DFT results

Ta(110) with 0.8 Br per nm² on its terrace, etch step *TaBr + *Br → TaBr2(g) (the Ta is an adatom, and takes Br from the terrace), 1.23 nm² cell by r2SCAN+rVV10 (remark: not checked against measurements; the open-shell product is less sure) -> overall barrier including desorption (largest rise from any state to a later one) 6.53 eV
cubic BAs (F4̄3m), Sn substituting for B (Sn_B), in its lowest form at each charge by HSE06 hybrid DFT (remark: not checked against measurements) -> charge-state +1 relaxation volume, Fermi level pinned to the valence band edge 24.4 Å³, relaxation volume ΔV_rel of the +1 charge state, Fermi energy at the conduction band edge 23.3 Å³, biaxial strain coefficient of the formation energy ((001) plane, tensile strain positive) in charge state +1, Fermi energy at the valence-band maximum -337 meV/%, formation energy change per unit tensile strain under [110] uniaxial stress, q = +1, E_F at the valence band maximum -165 meV/%
reaction Ru(acac)2(CO)2* → Ru(acac)2(CO)* + CO* on Al-terminated RuAl(100) precovered with 2.5 CH3 per nm², 1.61 nm² cell, acac: acetylacetonate by r2SCAN+rVV10//rev-vdW-DF2 (remark: the same calculation in rev-vdW-DF2 missed its lab check on clean surfaces' barriers; any barrier to entering the layer is left out) -> transition-state energy referenced to the vapor-phase reactant -3.41 eV
Ge dangling bond backed by Si_2Ge, with added F, in the interface region of SiO₂ on a strain-relaxed Si₀.₇₅Ge₀.₂₅(001) substrate, 0.9 Å into the Si0.75Ge0.25 from interface 1 by r2SCAN meta-GGA (remark: one site in one model; the site was built around H, so may be tight; a lower structure may be missing; not checked against measurements) -> binding energy of F relative to a free F atom (positive if bound), charge state 0 before and after binding 5.03 eV, binding energy relative to an isolated F atom (positive if bound) with the Fermi level at the valence band maximum of Si₀.₇₅Ge₀.₂₅ 5.03 eV, binding energy relative to an isolated F atom with the Fermi level at midgap of Si₀.₇₅Ge₀.₂₅ (positive = bound) 4.95 eV, binding energy relative to an isolated F atom with the Fermi level at the conduction band minimum of Si₀.₇₅Ge₀.₂₅ (positive = bound) 4.62 eV
the transition state for diffusion of B into the Si-terminated PtSi(011) surface, axes b < a < c, 1.3 B atoms/nm², between its most stable site on the surface and that up to 2.37 Å deep by rev-vdW-DF2 (remark: the saddle leads to a state with a displaced host atom) -> B height above the topmost atoms of the clean surface -0.72 Å, r(B–nearest Si) 2.04 Å, r(B–nearest Pt) 2.08 Å, B Bader charge -0.34 e
a-SiO₂ (1 OH per 6 Si, Si₃₆O₇₅H₆ supercell), reaction Si-O + H2S → Si-SH + H-O of one molecule with one Si-O bond, at one 1.59 Å bond picked as typical, with the attacked Si bonded to 4 O, and the leaving O to 2 Si at an angle of 172° to the bond by PBE0-D3(BJ) on r2SCAN+rVV10 geometries (remark: barely checked against measurements; the glass is a bond-switching model; probably about 0.2 eV too low, to judge by coupled cluster on molecules; the attacked bond doesn't fully break) -> E_TS (vs. free gas + empty glass) 2.23 eV, E_act with respect to the molecule's most favorable state next to the bond 1.97 eV
interstitial H in amorphous In-Ga-Sn oxide (In:Ga:Sn = 4:1:1), charge -1, with H bonded to In at 1.79 Å, In at 2.04 Å, and 2.32 Å from the nearest O by r2SCAN meta-GGA (remark: a learned potential made the glass; this method's wavenumbers just missed their lab check) -> wavenumber of the stiffest harmonic H mode 1531 cm-1, Bader charge on H -0.36 e
OH-terminated amorphous SiO₂ (4.1 OH/nm²), reaction O-H* + O-SnCl3* → (O)2SnCl2* + HCl (later ligand exchange; following O-H* + SnCl4 → O-SnCl3* + HCl; the grafted Sn is bonded to one O and one OH of the surface), 1.45 nm² cell by r2SCAN+rVV10 (remark: one patch of a glass that a learned potential made) -> q_B(reacting O, TS) -1.44 e, q_B(reacting H, TS) 0.58 e, q_B(reacting Sn, TS) 2.31 e, q_B(reacting Cl, TS) -0.66 e